Computed values

1. amorphous In-Ga-Zn-O (In:Ga:Zn = 1:3:6), Zn atom (bonded to 3 O and 1 H; to 4 O without the defect; 1.58 Å from the defect) at an O vacancy holding one H (charge -1; as H on metal; the missing O was bonded to 4 Zn; nearest metals Zn at 1.6 Å, Zn at 1.8 Å, Zn at 1.8 Å, Zn at 2.3 Å and Zn at 3.1 Å): r2SCAN meta-GGA (remark: not checked against measurements; a learned potential made the glass; metals trap two of the electrons, and in HSE06 such forms are almost never as stable as charge +1; without the cell's charged background, about 0.2 eV higher per unit of positive charge; with the core hole its sign may differ) Zn 1s binding energy shift in the initial-state approximation, relative to the Zn mean in the pristine film 0.80 eV, initial-state Zn 1s core-level binding energy shift relative to the same atom in the defect-free structure 0.48 eV
2. a free-standing (-111) film of 6 cation layers cut from monoclinic (P21/c) ZrO2, bare, doped with 1 La for Zr and 1 F for O per 44 Å² cell, dopants in the outermost cation layer: PBEsol on r2SCAN+rVV10 geometries (remark: the same calculation in r2SCAN+rVV10 missed its lab check) energy of segregation from the slab's innermost layers (negative when energetically favourable) -2.227 eV per La
3. polar Pca2₁ ZrO$_2$ with cation-site Sc and anion-site Cl fractions of 6.25% and 3.12% respectively, fully relaxed (zero stress), one Zr$_{30}$Sc$_2$O$_{62}$Cl$_2$ SQS realization, single ferroelectric domain, Voigt axes 1 ∥ long lattice vector and 3 ∥ P counted from fluorite: HSE06 hybrid DFT (remark: not checked against measurements) e$_{33}$ -1.88 C m⁻², e$_{31}$ -2.46 C m⁻², e$_{32}$ -2.04 C m⁻², e$_{15}$ -0.44 C m⁻², e$_{24}$ 0.56 C m⁻²
4. gallium nitride, Pt interstitial, charge +1, spin 1/2, about C1 symmetry, nucleus: Ga with 4 N at 1.92 to 1.98 Å and 1 Pt at 2.65 Å, 2.65 Å from the atom with the most spin: PBEsol on HSE06 geometries net spin within the atom's Voronoi cell 0.001 electrons
5. amorphous silicon oxycarbide with 9% C and no H (modelled as Si42C10O64), reaction Si-O + CH3OH → Si-OCH3 + H-O of one molecule with one Si-O bond, at one 1.67 Å bond picked as typical, with the attacked Si bonded to 3 O and 1 C, and the leaving O to 2 Si at an angle of 131° to the bond, at the transition state: r2SCAN+rVV10 (remark: the glass is a bond-switching model) imaginary frequency (rest of the glass fixed) 489 cm^-1, distance of the departing oxygen atom from the attacked silicon atom 2.04 Å, Si···O separation of the attacked centre and the guest molecule's O 1.86 Å, r(O_mol···H_transferred) 1.22 Å, O···H distance (leaving atom to transferred atom) 1.14 Å
6. heavily As-doped γ-InSe (R3m), [As] = 5.3×10²⁰ cm⁻³ (3.12% of Se sites), bulk, neutral dopants in a periodic supercell, site with 3 In neighbors below the layer midplane (along z), pristine r2SCAN+rVV10 lattice constants, 3m site symmetry, SOC neglected: r2SCAN on r2SCAN+rVV10 geometries (remark: the same calculation in HSE06 missed its lab check; another form is close in energy, and other methods may prefer it) computed shift in band-gap energy when the undoped host is given as many holes, balanced by a uniform negative background charge 0.017 eV, optical gap widening in a charged cell of the undoped host with as many holes and a uniform negative background 0.627 eV, optical effective mass of the undoped host with the same number of holes in a jellium background 0.551 mₑ, unscreened plasma energy of the undoped host at the same hole concentration with a jellium background 1.15 eV
7. thermal ALD of HfSi on Si-terminated HfSi(210) (axes b < c < a) from Hf(CH3)2Cp2, then SiH2Cl2, doses: 10 Pa for 2 s then 100 Pa for 10 s, with 5 s purges: a mean-field microkinetic model on RPBE//rev-vdW-DF2 (worse than guessing on published processes) (remark: this model missed its lab check; the model has no sink for the precursor's carbon, so any that stays limits growth; no growth of HfSi; that may be false, as this functional puts deposition too far uphill) net number of Hf atoms deposited per unit area per cycle at 100 °C 0.00 atoms/nm², net number of Si atoms deposited per unit area per cycle at 100 °C 0.00 atoms/nm², net number of Hf atoms deposited per unit area per cycle at 200 °C 0.00 atoms/nm², net number of Si atoms deposited per unit area per cycle at 200 °C 0.00 atoms/nm², net number of Hf atoms deposited per unit area per cycle at 300 °C 0.00 atoms/nm², net number of Si atoms deposited per unit area per cycle at 300 °C 0.00 atoms/nm²
8. an intermediate of the gas-phase ligand exchange In(C2H5)2F + Zn(C2H5)2 → In(C2H5)3 + Zn(C2H5)F, singlet, with both the old and the new bonds: ωB97X-D3(BJ) zinc–fluorine distance for the bond that the reaction forms 2.01 Å, Mayer bond order for the zinc–fluorine bond established in the course of the reaction 0.41
9. amorphous In-Zn mixed oxide with a molar In-to-Zn ratio of 5:1, O atom (bonded to 4 In; 3.35 Å from the defect) at an O vacancy (charge 0; the missing O was bonded to 1 In and 2 Zn; nearest metals Zn at 1.6 Å, Zn at 1.6 Å, In at 1.8 Å, In at 3.1 Å and In at 3.6 Å): r2SCAN meta-GGA (remark: not checked against measurements; a learned potential made the glass; with the core hole its sign may differ) O 1s binding energy shift in the initial-state approximation, relative to the O mean in the pristine film -0.05 eV, initial-state O 1s core-level binding energy shift relative to the same atom in the defect-free structure -0.02 eV
10. amorphous In-Ga-Zn-O (In:Ga:Zn = 5:1:6), O atom (bonded to 2 In and 1 Zn; 3.15 Å from the defect) at interstitial H (charge -1; as a hydroxyl; nearest metals Zn at 2.4 Å, In at 2.4 Å, Zn at 2.4 Å, In at 2.5 Å and Zn at 2.9 Å): LAK on r2SCAN geometries (remark: such values missed their lab check; a learned potential made the glass; the structure isn't a minimum in HSE06; it may ionize in a larger cell; metals trap two of the electrons, and in HSE06 such forms are almost never as stable as charge +1) nuclear quadrupole coupling constant C_Q of ¹⁷O 5.32 MHz
11. gas-phase ligand exchange Ru(acac)2(CO)2 + SiH2I2 → Ru(acac)I(CO)2 + SiH2IOC(CH3)(CHC(CH3)(O)), acac: acetylacetonate: ωB97X-D3(BJ) length of the newly formed Ru–I bond in the first product 2.57 Å, MBO of the newly formed Ru–I bond in product 1 1.19, Hirshfeld atomic charge of ruthenium in product 1 0.38 e, Si-O distance (new bond, second product) 1.72 Å, BO_Mayer(Si–O) of the new bond in product 2 1.44, net charge on Si in the second product from Hirshfeld population analysis 0.33 e
12. R3m-structured InGaZnO$_4$ with 7.7×10²⁰ Tl atoms per cubic centimeter in place of 6.25% of its Zn atoms, crystal with separate Ga and Zn layers, neutral dopants in a periodic supercell, undoped r2SCAN lattice parameters, without SOC: LAK on r2SCAN geometries (remark: not checked against measurements) electron Fermi energy (E$_F$ − E$_c$) with the donors replaced by host atoms and their electrons compensated by jellium 0.973 eV
13. HfZrO4 (space group Pc), Sb on Hf's site, net spin 0 μB at charge -3 and 1 μB at charge -4, in a metastable form at charge -4: HSE06 hybrid DFT (remark: one charge is never the lowest (negative U); the same atoms are lower as another defect; the host also self-traps holes; such values missed their lab check) full width at half maximum of the emission band at 0 K for hole capture at charge -4 0.53 eV
14. substrate-free cubic CeO$_2$ film (Fm-3m fluorite phase, (111) orientation, 5 cation layers), surface oxygen replaced by chlorine (2 Cl per O), 1 O exchanged per side per 51 Å²: one-shot HSE06 on r2SCAN+rVV10 orbitals and geometries (remark: not checked against measurements) surface energy (mean of both faces, relative to the crystal and free HCl and H2O at 0 K) 0.27 J m⁻², energy relative to the bulk cubic (fluorite, Fm-3m) phase and free HCl and H2O at 0 K 86.9 meV per cation, E$_{sub}$ per substitution of 2 Cl for one O on the pristine slab, using HCl and producing H$_2$O (negative when energetically favoured) -1.687 eV, ionization potential change ΔI compared with the bare slab (bulk valence band top to vacuum level, both faces averaged) 1.43 eV
15. iridium monosilicide (space group Pnma), Sn$_{\mathrm{i}}$ migration, lattice parameters b < a < c: optB86b-vdW on r2SCAN geometries (remark: not checked against measurements) migration energy along [010] 2.25 eV, barrier to long-range 3D migration 2.38 eV, solution energy at the highest saddle point, relative to bulk Sn 5.02 eV
16. Ir(hfac)(CO)2 adsorbed on Ir(211) precovered with 5.5 CH3 per nm², 1.82 nm² cell, hfac: hexafluoroacetylacetonate: rev-vdW-DF2 (remark: this method missed its lab check on clean surfaces; an adsorbed state may be short-lived) ΔΔE_ads vs. clean surface (positive = weaker binding) 1.55 eV
17. surface dissociation step HfBr$_2$* + * → HfBr* + Br* on Hf/N-terminated HfN(100): r2SCAN+rVV10//rev-vdW-DF2 (remark: the same calculation in rev-vdW-DF2 missed its lab check) activation energy from the adsorbed reactant 1.06 eV
18. gas-phase addition of H$_2$O to W((CH$_3$)$_3$CN)2(N(CH$_3$)$_2$)2 giving W((CH$_3$)$_3$CNH)((CH$_3$)$_3$CN)(N(CH$_3$)$_2$)2(OH): ωB97M-V//ωB97X-D3(BJ) Eckart transmission coefficient for the highest-energy transition state at 100 °C 3.5, Eckart transmission coefficient for the highest-energy transition state at 200 °C 2.1, Eckart transmission coefficient for the highest-energy transition state at 300 °C 1.7, Eckart transmission coefficient for the highest-energy transition state at 400 °C 1.4
19. H_i in amorphous InGaZnO$_4$ with a low mass density of 4.75 g/cm³, realization no. 8 of the 168-atom cell: HISS + transition-state theory with r2SCAN prefactors (remark: a learned potential made the glass; the activation energy is too high, to judge by measurements) log10 of the pre-exponential factor of the diffusion coefficient in cm²/s, q = +1, from 100 to 400 °C -1.7
20. a shorted capacitor of tetragonal (P4mm) PbZr0.5Ti0.5O3 (001) between Ni-ended NiAl(001) electrodes, 16 cation planes thick, ending in (Zr,Ti)O2 below and PbO above, ordered alloy, CsCl-type NiAl strained to fit the film, abrupt single-domain model, polarized away from the top interface: r2SCAN+rVV10 (remark: not checked against measurements; carriers spilled into the film in r2SCAN+rVV10, so barriers and fields reflect a pinned band edge, not the interface) P$_z$(E = 0) of the mid-film structure 68.8 μC/cm², electric flux density D at mid-thickness of the film 65.6 μC/cm²
21. fcc Cu Σ5(210)[001] STGB (Ag on a host site at the boundary), GB doped with 1 Ag per 0.14 nm², tension along z (GB normal) at 0 K, ε$_{xx}$ = ε$_{yy}$ = 0, 30-site bicrystal, min. width 3.6 Å, inter-GB distance 12 Å, ε$_{zz}$ referred to the undoped bicrystal length, σ$_{zz}$ > 0 for tension: RPBE axial stress at an applied strain of 0% -4.2 GPa, axial stress at an applied strain of 3% 0.4 GPa, axial stress at an applied strain of 6% 4.2 GPa, axial stress at an applied strain of 9% 7.1 GPa, axial stress at an applied strain of 12% 9.4 GPa, axial stress at an applied strain of 15% 10.9 GPa
22. Si(110) surface whose outermost atoms are each bonded to one terminal H, ordered monolayer of the alkene C14H28 (Si-H* + R-CH=CH2 → Si-CH2CH2R*, R = dodecyl), 2-molecule cell, 3.19 molecules/nm²: BEEF-vdW on rev-vdW-DF2 geometries (remark: this kind of calculation missed its lab check; such changes were mostly too negative) vacuum level shift ΔE$_{vac}$ on coating, excluding band bending -0.52 eV
23. amorphous In-Ga-Zn oxide (In:Ga:Zn = 1:4:1), O atom (bonded to 2 Ga and 1 Zn; 2.70 Å from the defect) at an O vacancy holding one H (charge -1; as H on metal; the missing O was bonded to 2 Ga and 1 Zn; nearest metals Ga at 1.3 Å, Ga at 1.7 Å, Zn at 2.1 Å, Ga at 3.0 Å and Ga at 3.5 Å): LAK on r2SCAN geometries (remark: such values missed their lab check; a learned potential made the glass; metals trap two of the electrons, and in HSE06 such forms are almost never as stable as charge +1) nuclear quadrupole coupling constant C_Q of ¹⁷O 3.21 MHz
24. Zn-doped SiGe (F-43m, 3.7×10²⁰ cm⁻³, 1.56% of Ge sites substituted), ordered alloy supercell, periodic charge-neutral doping, pristine r2SCAN lattice constants, SOC not included: r2SCAN meta-GGA (remark: not checked against measurements) ε$_v$ − ε$_F$ 0.242 eV, distance of the Fermi level below the bottom of the conduction band 0.885 eV